DFT results

rock-salt yttrium monoantimonide; r²SCAN; net magnetic moment μ: 0.00 Bohr magnetons per atom
Cs2AgBiI6 in I4/m; HSE; theoretical Eg: 1.74 eV
CsFO6S2 in #1; HSE; theoretical smallest valence-to-conduction band separation at the same k-point: 6.90 eV; density ρ: 2.27 g/cm3
LaNa2O4Ti in #13; r²SCAN; cell volume per atom: 13.4 Å3/atom
Lu7Cr5O18 in P21/m; r2SCAN+U; formation energy per atom: -3.28 eV per atom
LaOs2Al2B in P4/mmm; r²SCAN; cell volume per atom: 16.9 Å3/atom
Mn3Nb6O11 in #164; GGA-PBE; cell volume per atom: 12.3 Å3/atom
I5Mn4N in #157; r2SCAN+U+rVV10; theoretical smallest valence-to-conduction band separation at the same k-point: 2.34 eV
Tl3VO4 (thallium(I) orthovanadate) in #44; r²SCAN; cell volume per atom: 19.7 Å3/atom
Cs3NiO2(O2)2 in C2/c; r2SCAN+U (remark: the magnetic order is undecided); net magnetic moment μ: 0.30 Bohr magnetons per atom
GeO6Si2 in #5; GGA-PBE; formation energy per atom: -2.37 eV per atom
V2CoB5 in Cmcm; r²SCAN; formation energy per atom: -0.67 eV per atom
B2NbNi in #62; GGA-PBE; theoretical Eg: 0.00 eV
Bi2CoO6 in #136; r2SCAN+U; maximum on-site magnetic moment: 2.61 Bohr magnetons; μ0M: 0.00 T; modulus of the electron spin polarization P(EF): 0.0 %; min(E_non-FM) − EFM: -8 meV per magnetic atom
Lu2Se3 (lutetium sesquiselenide) in #12; HSE; theoretical Eg: 1.31 eV
LiNi(SO4)F (lithium nickel fluorosulfate) in #2; r²SCAN; theoretical smallest valence-to-conduction band separation at the same k-point: 3.16 eV